Calculated properties

## triclinic AgBSe<sub>2</sub> in P-1, electron transport
HSE06 with spin–orbit coupling results
maximum S²σ/τ at 300 K: 4.4 ×10¹⁰ W/(m K² s)
maximum S²σ/τ at 600 K: 14 ×10¹⁰ W/(m K² s)
maximum S²σ/τ at 900 K: 23 ×10¹⁰ W/(m K² s)